DFT results

When hexagonal Laves phase ScRu₂ (biaxially strained by +1.5% in the (101̄0) plane) is calculated with r2SCAN, the unit-cell parameter c is 8.760 angstrom, the calculated density is 8.342 g/cc, the average nearest-neighbor distance ⟨d_NN⟩ is 2.651 angstrom, the minimum first-shell coordination distance d_min of Ru is 2.458 angstrom, the longest Ru bond length in the first coordination shell is 2.672 angstrom and the strain perpendicular to the (101̄0) plane is -1.745 %. In experiments on unstrained ScRu2 (MgZn2 type (C14), P63/mmc), a = 5.195, c = 8.525 Å.